Simulation summary

| formula | symmetry | theory | calculated least direct gap by G0W0 with spin-orbit coupling [eV] | calculated excess of the least direct gap over the band gap by G0W0 with spin-orbit coupling [eV] |
|---|---|---|---|---|
| Na₈SnSb₄ | Fd3̄m | G₀W₀@r2SCAN (with r2SCAN's spin-orbit coupling added) | 1.00 | 0.00 |